Computed values

## Nb2TeSe3I4 in Cm, monoclinic
G0W0@r2SCAN (with r2SCAN's spin-orbit coupling added) results
calculated direct bandgap E_g,dir (G0W0 with SOC): 1.91 eV
calculated energy difference between the lowest direct and fundamental quasiparticle gaps (G₀W₀ including spin–orbit coupling): 0.15 eV

## Ag2Ta4O11 in R-3c, rhombohedral
G0W0@r2SCAN (with r2SCAN's spin-orbit coupling added) results
calculated direct bandgap E_g,dir (G0W0 with SOC): 4.31 eV
calculated energy difference between the lowest direct and fundamental quasiparticle gaps (G₀W₀ including spin–orbit coupling): 0.04 eV

## alpha-Al2O3 in R-3c
G0W0@r2SCAN results
calculated direct bandgap E_g,dir (G0W0 with SOC): 9.64 eV
calculated energy difference between the lowest direct and fundamental quasiparticle gaps (G₀W₀ including spin–orbit coupling): 0.00 eV

## Lu2MgO4 in Fd-3m, cubic
G0W0@r2SCAN (with r2SCAN's spin-orbit coupling added) results
calculated direct bandgap E_g,dir (G0W0 with SOC): 5.96 eV
calculated energy difference between the lowest direct and fundamental quasiparticle gaps (G₀W₀ including spin–orbit coupling): 0.00 eV

## CaCdZnAs2 in P3m1, trigonal
G0W0@r2SCAN (with r2SCAN's spin-orbit coupling added) results
calculated direct bandgap E_g,dir (G0W0 with SOC): 1.00 eV
calculated energy difference between the lowest direct and fundamental quasiparticle gaps (G₀W₀ including spin–orbit coupling): 0.00 eV

## Be2Si2AsP3 in C2
G0W0@r2SCAN (with r2SCAN's spin-orbit coupling added) results
calculated direct bandgap E_g,dir (G0W0 with SOC): 2.01 eV
calculated energy difference between the lowest direct and fundamental quasiparticle gaps (G₀W₀ including spin–orbit coupling): 0.11 eV

## La2Si2O7 in C2/m
G0W0@r2SCAN (with r2SCAN's spin-orbit coupling added) results
calculated direct bandgap E_g,dir (G0W0 with SOC): 7.58 eV
calculated energy difference between the lowest direct and fundamental quasiparticle gaps (G₀W₀ including spin–orbit coupling): 0.14 eV

## KIn3Cl4 in R3m, rhombohedral
G0W0@r2SCAN (with r2SCAN's spin-orbit coupling added) results
calculated direct bandgap E_g,dir (G0W0 with SOC): 2.85 eV
calculated energy difference between the lowest direct and fundamental quasiparticle gaps (G₀W₀ including spin–orbit coupling): 0.00 eV